We ran r2SCAN+rVV10 on the ZrN/o-HfO₂/ZrN stack in short circuit ((001)-oriented Pca2_1 film, N-terminated (111) electrodes) (8 cation planes thick, rock-salt ZrN strained to fit the film, abrupt single-domain model, polarization counted from cubic fluorite, at the interface that the polarization points toward) (remark: not checked against measurements; the electrode is strained by up to 6.9%; an electrode reconstructed) and found that its areal density of O(film)–Zr(electrode) contacts is 3.8 per nm², its minimum d(O–Zr) across the interface (film O, electrode Zr) is 2.19 Å, its mean contact distance d(O_film–Zr_electrode) is 2.19 Å, its areal density of Hf(film)–N(electrode) contacts is 19.1 per nm², its minimum d(Hf–N) across the interface (film Hf, electrode N) is 2.31 Å and its mean contact distance d(Hf_film–N_electrode) is 2.61 Å.